compound & system & theory & Δz above the uppermost heavy atom of the adsorbate-free surface [angstrom] \\
\hline
bare (110)-oriented tungsten surface & C atom (bonded to 3 F and C; C-F 1.33 to 1.39 Å, C-C 1.50 Å) of intact adsorbed hexafluoroacetylacetone (enol), θ = 0.88 nm⁻² & r2SCAN+rVV10 & 3.0 \\